Computed values

compound & space group & case & functional & result & expt. \\
\hline
K4 Sb6 Te6 Ti9(001) surface & Pm & - & r²SCAN+rVV10 & surface energy 0.37 J/m2 & - \\
warwickite MgScO(BO₃) & - & - & HSE06 & calculated band gap 6.43 eV & - \\
X2-Y2SiO5 & C2/c & interstitial H & r2SCAN & binding energy of one added H atom -2.33 eV; volume that one added H atom takes up 3.0 Å³; change of the cell's net moment with one H atom added 1 μB & - \\
2H-WSeS & P63mc & - & optB86b-vdW & formation energy -0.72 eV/atom & - \\
Li6 Mg1 Te4 & Cmcm & - & r2SCAN & shear modulus 17 GPa; Young's modulus 41 GPa & - \\
B2 RuAl & Pm-3m & (310) surface & PBEsol & surface energy 2.82 J/m2 & - \\
ScTi5N4 & P-1 & dilute Cu solute & r2SCAN & heat of solution of Cu 2.93 eV; heat of solution of Cu at saturation 3.01 eV; change of volume by one atom of Cu 0.1 Å³; excess of the heat at saturation over that from the element 0.07 eV & - \\
Ta2N & P-3m1 & - & r2SCAN & density 15.58 g/cm³; energy above competing phases 122 meV/atom; cohesive energy 7.81 eV/atom; states at Fermi level 0.37 per eV per atom & Ta2N (P63/mmc): density = 15.6 g/cm³ (300 K, bulk material), cohesive energy = 7.98 eV per atom (atomization enthalpy at 298 K, thermochemical cycle) \\
Ni1 O24 Ti11 & Pmmm & - & r²SCAN+U & bulk modulus 233 GPa & - \\
Gd2 Hf1 Mg1 O6 & P2₁/c & - & r²SCANh & largest atomic moment 6.87 μB; magnetisation 0.00 T; lead of parallel spins over the best other order -1 meV per magnetic atom & - \\
Zr3TeO8 & Pca21 & - & r2SCAN & density 5.81 g/cm³; energy above competing phases 27 meV/atom; cohesive energy 6.56 eV/atom & - \\
Hf2 N3 Y1(101̄2) surface & P3̄m1 & - & r2SCAN & work function 1.77 eV & - \\